Calculated properties

## excess Zn atom in non-crystalline SiO$_{2}$, averaged over cells with only the lowest-energy site of each counted
r²SCAN results
remark: not checked against measurements; a learned potential made the glass
(2+/+) level relative to the valence band maximum: 2.43 eV
(+/0) level relative to the valence band maximum: 2.44 eV

## cubic indium arsenide (space group #216), Be substituting for In ($\mathrm{Be_{In}}$)
DD-RSH-CAM + a hydrogenic model with r2SCAN's band mass results
remark: spin-orbit coupling matters here, and is left out; this method missed its lab check
(0/-) level relative to the valence band maximum: 0.02 eV
(0/-) level's depth below the conduction band minimum: 0.51 eV

## diamond cubic silicon, Ir on a lattice site ($\mathrm{Ir_{Si}}$), most stable configuration of each charge state
HSE06 results
remark: the spin is unsure
(0/-) level relative to the valence band maximum: 0.93 eV
pressure coefficient of the (0/-1) charge transition level with respect to the valence band edge: -8 meV/GPa
pressure derivative of the (0/-1) level depth below the conduction-band minimum: -10 meV/GPa
experimental value: Si (Fd-3m): defect level below the conduction band 0.24 eV (for Ir, acceptor, substitutional, DLTS)

## beta-silicon nitride, Ag substituting for Si ($\mathrm{Ag_{Si}}$), total magnetic moment 3 μB for q = 0 and 2 μB for q = -1
HISS results
remark: this method missed its lab check
(0/-) level relative to the valence band maximum: 1.25 eV
(0/-) level's depth below the conduction band minimum: 5.37 eV

## alpha-Al2O3 (space group R-3c), Bi on Al's site
r2SCAN with HSE06 band edges results
remark: spin-orbit coupling matters here, and is left out; the host's gap may be too narrow
(2+/+) level relative to the valence band maximum: 2.38 eV
(2+/+) level's depth below the conduction band minimum: 5.73 eV
(+/0) level relative to the valence band maximum: 2.88 eV
(+/0) level's depth below the conduction band minimum: 5.23 eV
(0/-) level relative to the valence band maximum: 7.22 eV
(0/-) level's depth below the conduction band minimum: 0.89 eV

## substrate-free 1L 2H-MoS$_{2}$ with one Sn adatom
dielectric-dependent range-separated hybrid r2SCAN results
remark: such values missed their lab check
(2+/+) level relative to the valence band maximum: 0.41 eV
(2+/+) level's depth below the conduction band minimum: 2.34 eV
ε(+2/+1) − E$_{vac}$: -6.24 eV
(+/0) level relative to the valence band maximum: 1.51 eV
(+/0) level's depth below the conduction band minimum: 1.25 eV
ε(+1/0) − E$_{vac}$: -5.15 eV

## zincblende GeSi, Be substituting for Ge ($\mathrm{Be_{Ge}}$)
r2SCAN with HSE06 band edges + a hydrogenic model with r2SCAN's band mass results
(0/-) level relative to the valence band maximum: 0.03 eV
(0/-) level's depth below the conduction band minimum: 1.06 eV
(-/2-) level relative to the valence band maximum: 0.13 eV
(-/2-) level's depth below the conduction band minimum: 0.96 eV

## N on O's site in amorphous Ga-Zn oxide (Ga:Zn = 1:5), at an O site originally bonded to Ga at 1.87 Å, Zn at 2.02 Å, Zn at 2.03 Å, Zn at 2.12 Å
HSE06 results
remark: a learned potential made the glass; not checked against measurements, and a related check on crystals missed; one site in one model
(+/-) level relative to the valence band maximum: 1.33 eV